Relaxed structures from a DFT study of a Ge vacancy near the interface of Al2O3 on Ge(001)

They can include metastable forms and reference structures, such as a clean host or a free molecule. Learned potentials proposed many of the starting structures, and made any amorphous part.

A periodic cell (Al52Ge95H4O90, charge -2, net moment 2 μB), relaxed in HSE06:
241
Lattice="11.3521 0 0 0 11.3521 0 0.9681 0.4424 29.8057" pbc="T T T"
O 8.529 8.76 0.083
Ge 2.064 1.966 0.546
Ge 4.389 4.24 0.497
Ge 5.022 10.56 0.49
Ge 7.482 1.421 0.718
Ge 10.604 4.876 0.783
Ge 1.079 6.549 0.831
Ge 7.472 7.463 0.832
Ge 9.881 9.718 0.878
Ge 3.348 0.318 1.93
Ge 5.975 2.94 1.939
Ge 0.315 3.035 1.966
Ge 3.079 5.74 1.987
Ge 5.851 8.793 2.031
Ge 8.846 5.865 2.124
Ge 0.238 8.48 2.094
Ge 8.786 0.067 2.221
Ge 1.759 10.117 3.259
Ge 10.301 1.548 3.429
Ge 7.341 4.411 3.398
Ge 4.478 7.246 3.375
Ge 4.641 1.597 3.535
Ge 1.773 4.306 3.51
Ge 7.356 9.999 3.587
Ge 10.19 7.235 3.655
Ge 0.373 0.125 4.827
Ge 8.813 2.976 4.812
Ge 5.944 5.847 4.829
Ge 3.084 8.67 4.803
Ge 5.985 0.124 4.948
Ge 0.327 5.754 4.908
Ge 3.169 2.934 4.96
Ge 8.774 8.638 5.032
Ge 7.43 1.56 6.305
Ge 4.562 4.427 6.306
Ge 10.232 4.355 6.289
Ge 1.709 7.235 6.301
Ge 4.524 10.035 6.285
Ge 10.271 10.09 6.304
Ge 1.744 1.494 6.351
Ge 7.345 7.186 6.373
Ge 8.847 0.142 7.729
Ge 0.309 2.966 7.719
Ge 5.985 2.982 7.7
Ge 3.137 5.818 7.742
Ge 8.848 5.782 7.731
Ge 0.282 8.632 7.744
Ge 5.899 8.621 7.752
Ge 3.136 11.394 7.767
Ge 4.577 1.515 9.116
Ge 10.253 1.562 9.141
Ge 7.424 4.366 9.118
Ge 7.385 10.047 9.116
Ge 1.663 4.438 9.184
Ge 10.303 7.14 9.209
Ge 4.452 7.273 9.228
Ge 1.756 9.941 9.211
Ge 3.115 2.928 10.501
Ge 5.994 5.823 10.464
Ge 8.802 8.594 10.52
Ge 0.35 11.478 10.492
Ge 8.819 2.959 10.562
Ge 5.989 11.467 10.574
Ge 0.579 6.023 10.824
Ge 2.827 8.342 10.854
Ge 4.568 4.398 11.819
Ge 4.432 9.996 11.806
Ge 10.264 10.064 11.839
Ge 10.294 4.407 11.863
Ge 1.72 1.507 12.003
Ge 7.433 1.542 12.007
Ge 7.353 7.2 11.981
Ge 3.04 5.915 12.989
Ge 11.741 8.711 13.234
Ge 5.949 3.061 13.338
Ge 8.839 5.743 13.329
Ge 5.848 8.679 13.288
Ge 11.56 2.902 13.37
Ge 3.185 11.412 13.39
Ge 8.952 11.421 13.378
Ge 1.793 4.39 14.499
Ge 4.444 7.133 14.64
Ge 10.221 7.339 14.608
Ge 7.322 10.1 14.62
Ge 4.66 1.513 14.735
Ge 7.492 4.279 14.835
Ge 1.658 10.102 14.865
Ge 10.295 1.458 14.986
Ge 11.769 5.908 15.788
Ge 6.261 6.057 15.95
Ge 6.53 0.606 15.98
Ge 2.994 2.808 15.988
Ge 8.555 8.563 16.014
Ge 2.815 8.322 16.107
Ge 8.335 2.352 16.175
Ge 0.653 0.363 16.547
O 7.459 7.225 16.67
O 1.506 7.059 16.806
H 11.073 5.202 16.972
O 1.732 1.901 17.051
H 6.112 0.274 17.403
O 3.584 9.094 17.443
O 9.094 9.463 17.382
O 6.189 3.302 17.517
O 3.392 3.655 17.521
O 5.641 5.943 17.656
O 8.726 2.449 17.934
O 11.689 10.989 18.081
Al 4.971 4.317 18.172
O 6.46 9.153 18.176
Al 1.807 3.171 18.532
Al 6.575 7.358 18.507
Al 0.981 6.753 18.562
Al 4.769 9.176 18.667
O 1.712 5.117 18.818
Al 6.996 2.482 18.881
O 11.41 3.073 18.961
Al 8.332 9.342 18.979
O 5.777 1.292 19.224
O 1.249 8.311 19.19
O 10.744 6.196 19.321
O 8.114 7.552 19.377
Al 11.682 9.765 19.374
Al 9.861 2.224 19.498
O 5.051 7.692 19.577
O 4.449 4.705 19.784
O 10.05 9.139 19.834
O 4.444 10.398 19.901
Al 11.169 4.57 20.036
O 8.189 1.769 20.125
O 6.907 3.818 20.096
O 7.682 10.6 20.055
O 2.509 3.008 20.181
Al 6.023 11.296 20.192
Al 2.747 4.9 20.312
Al 9.767 7.413 20.317
O 10.305 0.686 20.557
O 9.725 3.73 20.621
O 1.367 10.674 20.688
O 2.977 6.533 21.087
Al 3.103 10.475 21.073
Al 5.648 4.426 21.159
Al 8.57 0.339 21.266
Al 8.161 3.211 21.333
O 1.067 4.925 21.265
Al 4.533 7.508 21.265
Al 11.647 0.427 21.642
O 5.63 6.128 21.687
O 11.159 7.331 21.717
O 8.757 6.986 21.823
Al 2.715 2.407 21.855
Al 1.393 6.563 21.91
O 3.43 0.66 22.002
O 3.511 8.99 22.002
O 6.203 11.482 21.975
O 4.521 3.347 22.058
O 6.229 8.485 22.136
O 0.973 1.892 22.306
Al 7.058 6.94 22.305
O 8.602 1.763 22.427
O 7.27 4.297 22.441
O 8.494 10.377 22.647
Al 4.877 0.593 23.055
Al 10.023 7.102 23.053
Al 6.748 9.888 23.07
O 11.273 10.895 23.151
O 2.555 3.25 23.496
O 1.702 6.658 23.575
Al 4.276 3.478 23.809
Al 3.847 9.07 23.761
Al 9.739 10.272 23.942
O 5.092 10.381 23.874
Al 0.873 2.688 24.027
O 7.365 6.464 23.993
Al 8.803 1.872 24.128
Al 7.101 4.598 24.153
O 10.358 5.795 24.243
O 9.995 8.473 24.16
O 4.81 1.84 24.289
O 10.265 2.882 24.36
O 4.403 7.604 24.413
O 7.348 2.755 24.609
O 5.275 4.782 24.552
O 2.574 10.021 24.64
Al 1.033 10.917 24.562
Al 12.1 5.922 24.726
O 7.129 9.152 24.826
O 9.015 11.631 24.927
O 1.297 1.24 25.048
O 0.826 4.229 25.174
Al 9.923 4.366 25.366
Al 7.615 7.508 25.381
Al 4.886 6.35 25.457
O 11.203 10.073 25.58
O 8.152 4.698 25.697
Al 10.697 8.27 25.928
Al 5.163 1.486 26.033
O 6.567 0.399 26.149
O 12.009 6.998 26.13
Al 6.405 10.003 26.258
O 3.706 0.597 26.442
Al 7.297 3.222 26.35
O 9.025 7.667 26.405
Al 3.238 10.156 26.364
O 6.324 6.905 26.485
Al 2.105 1.449 26.748
O 2.738 3.109 26.663
O 3.755 5.886 26.741
Al 8.394 11.707 26.676
O 5.639 2.98 26.82
O 8.465 2.142 27.006
Al 0.887 3.832 26.953
O 10.427 4.022 27.03
O 2.748 8.517 26.972
O 4.869 9.624 26.95
O 1.686 10.982 27.223
Al 2.127 6.845 27.275
O 7.91 9.994 27.298
Al 11.258 10.575 27.428
O 11.929 2.165 27.499
O 9.985 11.747 27.525
Al 3.428 4.358 27.628
O 10.695 8.915 27.647
Al 10.124 2.263 27.78
O 1.741 5.098 27.85
Al 8.963 8.696 27.939
Al 6.38 6.842 28.292
Al 3.857 8.623 28.441
O 6.243 5.215 28.908
O 7.983 7.496 28.904
H 5.558 10.496 28.946
O 2.592 1.372 29.019
O 2.524 7.329 28.982
Al 2.117 11.057 28.995
O 5.224 7.802 29.067
H 11.003 5.026 29.213
O 11.754 10.795 29.296
O 3.94 3.786 29.376
O 3.275 9.934 29.446
O 9.631 2.555 29.462
O 7.31 0.737 29.743

A periodic cell (Al52Ge95H4O90, charge -3, net moment 1 μB), relaxed in HSE06:
241
Lattice="11.3521 0 0 0 11.3521 0 0.9681 0.4424 29.8057" pbc="T T T"
O 8.53 8.764 0.072
Ge 2.063 1.969 0.539
Ge 4.391 4.244 0.494
Ge 5.024 10.569 0.48
Ge 7.482 1.425 0.711
Ge 10.607 4.886 0.776
Ge 1.083 6.558 0.827
Ge 7.473 7.469 0.832
Ge 9.882 9.722 0.876
Ge 3.351 0.325 1.923
Ge 5.979 2.947 1.933
Ge 0.315 3.042 1.957
Ge 3.082 5.75 1.98
Ge 5.851 8.804 2.023
Ge 8.851 5.871 2.121
Ge 0.243 8.488 2.09
Ge 8.787 0.074 2.214
Ge 1.761 10.127 3.255
Ge 10.3 1.559 3.421
Ge 7.345 4.418 3.393
Ge 4.479 7.257 3.368
Ge 4.645 1.605 3.526
Ge 1.773 4.316 3.5
Ge 10.197 7.242 3.65
Ge 7.357 10.007 3.579
Ge 0.374 0.141 4.819
Ge 8.815 2.984 4.811
Ge 5.948 5.856 4.818
Ge 3.087 8.68 4.8
Ge 5.989 0.133 4.942
Ge 3.173 2.948 4.946
Ge 0.33 5.76 4.907
Ge 8.78 8.649 5.02
Ge 1.747 1.517 6.336
Ge 7.431 1.567 6.304
Ge 4.569 4.434 6.294
Ge 10.231 4.364 6.292
Ge 1.71 7.245 6.298
Ge 4.529 10.049 6.281
Ge 10.271 10.105 6.293
Ge 7.353 7.196 6.356
Ge 8.849 0.151 7.73
Ge 0.315 2.976 7.721
Ge 5.988 2.991 7.702
Ge 3.153 5.828 7.729
Ge 8.844 5.797 7.726
Ge 5.914 8.627 7.736
Ge 0.284 8.657 7.73
Ge 3.135 11.422 7.747
Ge 4.58 1.525 9.118
Ge 10.257 1.568 9.147
Ge 7.423 4.377 9.123
Ge 7.385 10.057 9.118
Ge 1.672 4.455 9.176
Ge 10.304 7.155 9.188
Ge 4.46 7.3 9.204
Ge 1.783 9.962 9.18
Ge 3.118 2.944 10.508
Ge 5.973 5.83 10.466
Ge 8.811 8.601 10.52
Ge 0.354 11.463 10.487
Ge 8.83 2.975 10.567
Ge 5.975 11.461 10.585
Ge 0.624 6.091 10.796
Ge 2.764 8.298 10.792
Ge 10.326 4.439 11.85
Ge 4.391 9.957 11.777
Ge 4.534 4.433 11.854
Ge 10.306 10.023 11.864
Ge 1.718 1.505 11.997
Ge 7.441 1.542 12.004
Ge 7.353 7.199 11.974
Ge 2.961 5.943 13.019
Ge 0.46 8.612 13.217
Ge 5.947 3.059 13.335
Ge 8.845 5.743 13.33
Ge 5.828 8.666 13.277
Ge 11.559 2.904 13.367
Ge 3.173 11.391 13.384
Ge 8.96 11.404 13.37
Ge 1.8 4.36 14.529
Ge 4.444 7.106 14.645
Ge 10.218 7.342 14.619
Ge 7.323 10.079 14.608
Ge 4.657 1.5 14.726
Ge 7.494 4.274 14.834
Ge 1.639 10.081 14.862
Ge 10.306 1.439 14.981
Ge 11.759 5.891 15.795
Ge 6.537 0.593 15.96
Ge 2.989 2.781 16
Ge 6.26 6.052 15.952
Ge 8.558 8.548 16.016
Ge 2.825 8.319 16.103
Ge 8.346 2.339 16.163
Ge 0.667 0.337 16.553
O 7.451 7.221 16.694
O 1.506 7.051 16.808
H 11.071 5.213 17.004
O 1.744 1.871 17.085
O 9.087 9.455 17.389
H 6.123 11.594 17.379
O 6.183 3.294 17.526
O 3.388 3.642 17.534
O 3.574 9.086 17.46
O 5.637 5.932 17.664
O 8.725 2.44 17.933
O 11.677 10.977 18.094
Al 4.964 4.31 18.17
O 6.46 9.153 18.192
Al 1.81 3.149 18.533
Al 0.974 6.744 18.549
Al 6.578 7.35 18.497
Al 4.767 9.169 18.67
O 1.7 5.107 18.83
Al 6.995 2.477 18.878
O 11.413 3.062 18.964
Al 8.324 9.337 18.978
O 5.772 1.298 19.249
O 1.24 8.293 19.207
O 10.739 6.19 19.327
O 8.108 7.546 19.387
Al 11.677 9.751 19.374
Al 9.859 2.221 19.487
O 5.051 7.684 19.581
O 4.445 4.696 19.789
O 10.044 9.133 19.843
O 4.446 10.391 19.908
Al 11.177 4.564 20.029
O 8.193 1.765 20.126
O 6.913 3.814 20.1
O 7.684 10.597 20.061
O 2.508 3 20.19
Al 6.024 11.289 20.194
Al 2.742 4.892 20.312
Al 9.762 7.407 20.315
O 10.307 0.684 20.562
O 9.73 3.725 20.619
O 1.368 10.665 20.694
O 2.979 6.523 21.093
Al 3.104 10.467 21.074
Al 5.647 4.419 21.153
Al 8.576 0.337 21.262
Al 8.167 3.209 21.33
O 1.064 4.919 21.274
Al 4.532 7.497 21.263
Al 11.649 0.422 21.64
O 5.629 6.118 21.693
O 11.16 7.33 21.721
O 8.759 6.98 21.827
Al 2.72 2.399 21.857
Al 1.392 6.56 21.907
O 3.431 0.651 22.008
O 3.513 8.982 22.004
O 6.203 11.469 21.981
O 4.532 3.335 22.061
O 6.232 8.477 22.141
O 0.978 1.884 22.312
Al 7.06 6.93 22.303
O 8.602 1.758 22.428
O 7.286 4.299 22.443
O 8.497 10.373 22.648
Al 4.879 0.584 23.057
Al 10.026 7.1 23.052
Al 6.751 9.884 23.065
O 11.276 10.893 23.153
O 2.562 3.244 23.498
O 1.703 6.659 23.573
Al 4.283 3.471 23.809
Al 3.85 9.064 23.762
Al 9.742 10.27 23.94
O 5.094 10.373 23.88
Al 0.879 2.683 24.026
O 7.366 6.462 23.995
Al 8.806 1.868 24.126
Al 7.106 4.595 24.152
O 10.359 5.793 24.243
O 9.997 8.471 24.161
O 4.814 1.832 24.292
O 10.268 2.878 24.359
O 4.404 7.598 24.414
O 7.35 2.752 24.609
O 5.28 4.776 24.554
O 2.576 10.02 24.638
Al 1.036 10.917 24.563
Al 12.102 5.921 24.723
O 7.136 9.15 24.825
O 9.019 11.628 24.927
O 1.302 1.239 25.051
O 0.83 4.227 25.169
Al 9.926 4.364 25.362
Al 7.62 7.507 25.381
Al 4.892 6.346 25.456
O 11.207 10.071 25.58
O 8.156 4.695 25.696
Al 10.7 8.268 25.927
Al 5.169 1.481 26.035
O 6.573 0.395 26.149
O 12.011 6.996 26.126
Al 7.301 3.219 26.348
Al 6.411 10 26.254
O 3.711 0.596 26.444
O 9.029 7.665 26.406
Al 3.242 10.156 26.361
O 6.329 6.903 26.483
O 2.741 3.109 26.663
O 3.759 5.884 26.737
Al 8.399 11.704 26.676
Al 2.111 1.449 26.756
O 5.646 2.975 26.819
Al 0.89 3.831 26.949
O 4.872 9.62 26.941
O 8.472 2.14 27
O 10.431 4.022 27.024
O 2.751 8.516 26.962
O 1.689 10.98 27.219
Al 2.13 6.845 27.27
O 7.916 9.991 27.296
Al 11.263 10.572 27.429
O 11.931 2.166 27.497
O 9.99 11.745 27.523
Al 3.428 4.36 27.629
O 10.701 8.912 27.645
Al 10.127 2.263 27.778
O 1.741 5.1 27.843
Al 8.969 8.695 27.944
Al 6.387 6.841 28.29
Al 3.861 8.62 28.434
O 6.243 5.214 28.899
O 7.988 7.494 28.901
H 5.556 10.508 28.936
O 2.595 1.372 29.006
O 2.53 7.329 28.973
Al 2.122 11.057 28.993
O 5.23 7.804 29.058
H 11.009 5.047 29.203
O 11.759 10.795 29.291
O 3.941 3.79 29.367
O 3.281 9.934 29.433
O 9.632 2.561 29.454
O 7.313 0.744 29.725

A periodic cell (Al52Ge95H4O90, charge -4), relaxed in HSE06:
241
Lattice="11.3521 0 0 0 11.3521 0 0.9681 0.4424 29.8057" pbc="T T T"
O 8.527 8.764 0.068
Ge 2.062 1.97 0.541
Ge 4.391 4.245 0.497
Ge 5.027 10.569 0.49
Ge 7.481 1.426 0.717
Ge 10.605 4.888 0.784
Ge 1.081 6.559 0.83
Ge 7.472 7.47 0.837
Ge 9.88 9.722 0.88
Ge 3.35 0.326 1.927
Ge 5.978 2.948 1.94
Ge 0.314 3.042 1.962
Ge 3.081 5.75 1.984
Ge 5.853 8.805 2.033
Ge 8.849 5.873 2.129
Ge 0.242 8.489 2.095
Ge 8.787 0.076 2.221
Ge 1.758 10.131 3.265
Ge 10.3 1.561 3.431
Ge 7.344 4.419 3.403
Ge 4.477 7.257 3.376
Ge 4.644 1.602 3.535
Ge 1.776 4.314 3.506
Ge 7.359 10.006 3.589
Ge 10.199 7.242 3.658
Ge 0.372 0.145 4.831
Ge 8.816 2.986 4.823
Ge 5.946 5.857 4.827
Ge 3.085 8.68 4.81
Ge 0.334 5.761 4.916
Ge 5.987 0.13 4.954
Ge 3.174 2.946 4.956
Ge 8.782 8.649 5.03
Ge 7.43 1.568 6.316
Ge 4.568 4.434 6.304
Ge 10.236 4.368 6.305
Ge 1.71 7.247 6.313
Ge 4.524 10.046 6.296
Ge 10.271 10.107 6.304
Ge 1.746 1.519 6.353
Ge 7.351 7.197 6.365
Ge 8.848 0.154 7.742
Ge 0.321 2.986 7.742
Ge 5.988 2.99 7.713
Ge 3.158 5.83 7.742
Ge 8.843 5.801 7.734
Ge 0.282 8.661 7.743
Ge 5.91 8.622 7.75
Ge 3.126 11.416 7.765
Ge 4.572 1.526 9.128
Ge 7.428 4.377 9.132
Ge 7.379 10.057 9.128
Ge 10.263 1.57 9.159
Ge 1.682 4.465 9.204
Ge 10.297 7.161 9.201
Ge 4.462 7.294 9.228
Ge 1.777 9.955 9.208
Ge 3.133 2.949 10.527
Ge 5.974 5.812 10.478
Ge 8.811 8.616 10.528
Ge 11.691 11.455 10.503
Ge 8.834 2.976 10.572
Ge 5.969 11.462 10.589
Ge 0.62 6.11 10.812
Ge 2.758 8.282 10.821
Ge 4.388 9.955 11.792
Ge 4.555 4.418 11.9
Ge 10.329 4.442 11.862
Ge 10.297 10.025 11.905
Ge 1.719 1.503 11.998
Ge 7.444 1.538 12.014
Ge 7.355 7.198 11.972
Ge 2.955 5.963 12.936
Ge 0.512 8.575 13.12
Ge 5.969 3.037 13.321
Ge 8.849 5.75 13.34
Ge 5.832 8.662 13.284
Ge 8.943 11.415 13.345
Ge 11.57 2.907 13.375
Ge 3.169 11.391 13.4
Ge 1.833 4.374 14.502
Ge 4.436 7.079 14.619
Ge 10.246 7.365 14.591
Ge 7.337 10.072 14.611
Ge 4.664 1.502 14.736
Ge 7.495 4.27 14.834
Ge 1.609 10.062 14.838
Ge 10.318 1.418 14.974
Ge 11.774 5.895 15.766
Ge 6.257 6.058 15.935
Ge 6.552 0.591 15.955
Ge 2.983 2.788 15.985
Ge 8.583 8.535 16.002
Ge 2.831 8.32 16.079
Ge 8.366 2.333 16.15
Ge 0.691 0.32 16.544
O 7.453 7.22 16.694
O 1.512 7.052 16.802
H 11.088 5.219 16.982
O 1.749 1.871 17.09
O 9.094 9.44 17.389
H 6.148 11.589 17.377
O 6.171 3.299 17.534
O 3.378 3.655 17.528
O 3.575 9.076 17.451
O 5.632 5.938 17.656
O 8.723 2.444 17.933
O 11.671 10.982 18.098
Al 4.952 4.321 18.155
O 6.462 9.156 18.195
Al 1.81 3.143 18.518
Al 0.965 6.746 18.527
Al 6.584 7.347 18.475
Al 4.767 9.165 18.66
O 1.683 5.108 18.835
Al 6.99 2.482 18.873
O 11.414 3.059 18.961
Al 8.318 9.336 18.968
O 1.23 8.287 19.209
O 5.763 1.316 19.277
O 10.732 6.193 19.324
O 8.103 7.546 19.389
Al 11.67 9.749 19.363
Al 9.856 2.226 19.471
O 5.053 7.683 19.576
O 4.44 4.699 19.783
O 10.039 9.136 19.847
O 4.445 10.387 19.902
Al 11.184 4.566 20.016
O 8.193 1.77 20.124
O 6.919 3.822 20.102
O 7.682 10.6 20.057
O 2.505 3.001 20.186
Al 6.022 11.289 20.188
Al 2.735 4.893 20.304
Al 9.757 7.409 20.307
O 10.306 0.686 20.561
O 9.735 3.728 20.614
O 1.368 10.662 20.693
Al 5.64 4.419 21.137
O 2.978 6.521 21.092
Al 3.103 10.464 21.066
Al 8.578 0.341 21.251
Al 8.173 3.214 21.323
O 1.061 4.918 21.277
Al 4.532 7.493 21.252
Al 11.649 0.42 21.634
O 5.626 6.113 21.694
O 11.16 7.334 21.721
Al 2.721 2.398 21.849
O 8.759 6.98 21.827
Al 1.39 6.56 21.901
O 3.43 0.649 22.004
O 3.514 8.982 22.002
O 6.199 11.458 21.981
O 4.538 3.332 22.057
O 6.232 8.472 22.143
O 0.981 1.88 22.312
Al 7.06 6.924 22.299
O 8.6 1.758 22.425
O 7.302 4.306 22.445
O 8.496 10.374 22.643
Al 10.026 7.102 23.047
Al 4.877 0.58 23.053
Al 6.75 9.884 23.057
O 11.275 10.894 23.152
O 2.566 3.243 23.494
O 1.702 6.66 23.569
Al 4.287 3.469 23.802
Al 3.849 9.062 23.758
Al 9.739 10.27 23.933
O 5.092 10.372 23.882
Al 0.883 2.682 24.021
O 7.363 6.463 23.996
Al 8.806 1.868 24.121
Al 7.109 4.596 24.149
O 10.358 5.794 24.242
O 9.996 8.472 24.16
O 4.816 1.829 24.287
O 10.268 2.877 24.357
O 4.4 7.598 24.418
O 7.35 2.75 24.607
O 5.281 4.774 24.552
O 2.575 10.021 24.636
Al 1.036 10.918 24.561
Al 12.102 5.922 24.718
O 7.136 9.151 24.823
O 9.021 11.628 24.924
O 1.303 1.24 25.052
O 0.831 4.228 25.164
Al 9.926 4.363 25.357
Al 7.619 7.508 25.379
Al 4.892 6.344 25.456
O 11.21 10.07 25.58
O 8.157 4.693 25.694
Al 10.698 8.27 25.925
Al 5.17 1.48 26.029
O 6.574 0.394 26.145
O 12.009 6.998 26.122
Al 7.302 3.217 26.345
Al 6.41 10 26.251
O 3.711 0.598 26.441
O 9.028 7.666 26.406
Al 3.241 10.157 26.359
O 6.33 6.901 26.481
O 2.738 3.112 26.664
O 3.757 5.883 26.737
Al 8.401 11.702 26.672
Al 2.112 1.45 26.761
O 5.648 2.971 26.815
Al 0.888 3.832 26.945
O 4.872 9.621 26.935
O 8.473 2.138 26.996
O 10.43 4.023 27.019
O 2.749 8.516 26.959
O 1.69 10.982 27.219
Al 2.127 6.847 27.269
O 7.917 9.991 27.292
Al 11.264 10.571 27.431
O 11.929 2.168 27.496
O 9.991 11.744 27.519
Al 3.422 4.364 27.633
O 10.701 8.91 27.643
Al 10.126 2.263 27.779
O 1.735 5.103 27.837
Al 8.969 8.695 27.949
Al 6.388 6.839 28.29
Al 3.856 8.618 28.432
O 6.242 5.212 28.898
O 7.985 7.494 28.901
H 5.564 10.5 28.946
O 2.595 1.374 29.001
O 2.526 7.329 28.971
O 5.227 7.802 29.049
Al 2.12 11.059 28.996
H 11.009 5.049 29.21
O 11.758 10.794 29.289
O 3.937 3.794 29.362
O 3.281 9.935 29.426
O 9.627 2.559 29.451
O 7.315 0.743 29.726
